Computed values

formula & space group & theory & remark & energy of formation [eV per atom] \\
\hline
Ba2FePbO6 & Fm-3m & r2SCAN & not the ground state & -2.07 \\